FeNiSi (P6_3/mmc, #194) was studied in PBEsol+DMFT, where its maximum PM-phase persistent d-shell moment equals 1.140 μ_B, its largest instantaneous d-shell moment m_inst equals 1.989 μ_B and its mass enhancement m*/m equals 2.379. K2MoF6 (P-3m1, #164) was studied in MACE-MPA-0 (machine-learned potential), where its G_VRH equals 6.81 GPa, its modulus of elasticity (Hill average) equals 17.74 GPa, its stiffness matrix element C11 equals 40.91 GPa, its stiffness matrix element C12 equals 11.26 GPa, its stiffness matrix element C13 equals 6.00 GPa and its stiffness matrix element C33 equals 17.94 GPa. Within r²SCAN, In3Ga3PSb5 (Pmm2, #25) (biaxially strained by -3.6% in the (001) plane, cell otherwise fixed) is found to have a mean nearest-neighbor separation of 2.748 Å, a shortest bond length from Sb to its first coordination sphere of 2.632 Å and a longest Sb–X distance (X = first-shell neighbor) of 3.591 Å. Within PET-OMAD-S (machine-learned potential), Ta4Mo3 (C2/m, #12) is found to have a formation energy per atom of -0.17 eV atom⁻¹. BaCa3S4 (P4/mmm) was studied in HSE, where its theoretical Eg (direct) equals 3.112 eV. Within HSE, Ni7Pd9 (I4/mmm, #139) (remark: doubtful: the run may have ended in a false, metastable or unconverged electronic or spin state) is found to have a formation energy per atom of -0.19 eV atom⁻¹. Within HSE, NaAgTa2N4 (P1, #1) is found to have a cell volume per atom of 15.2 Å^3/atom. Within DFT-LDA, Ni2TeSe3 (Pm) is found to have a density of states within about 0.4 eV of the Fermi energy of 0.508 states/eV per atom.